rev-vdW-DF2 gives NbTe3 (P21/m, monoclinic) a formation energy of -0.32 eV per atom.

SCAN+rVV10 predicts that the (100) surface of MoNi5 (Cmmm, orthorhombic) (3.6 Å film) has a density of states within about 0.2 eV of the Fermi level of 1.441 states/eV per atom.

HSE06 gives the (110) surface of TaIr (P4/mmm, tetragonal) (10.1 Å film) a density of states within about 0.2 eV of the Fermi level of 0.844 states/eV per atom.

rev-vdW-DF2 gives Ti-site Hf in MoSi2-type Ti2Pd (I4/mmm, tetragonal) (1 in 18) (remark: doubtful: it includes the strain energy of another functional's geometry) a substitution energy of 0.04 eV.